Simulation summary

Formula, Space group, Theory, Elastic modulus c11 [GPa], Elastic modulus c12 [GPa], Elastic modulus c13 [GPa], Elastic modulus c33 [GPa], Elastic modulus c44 [GPa], Elastic modulus c66 [GPa]
ZrPt9Zn2, P4/mmm, DFT (r2SCAN), 320, 190, 197, 316, 110, 105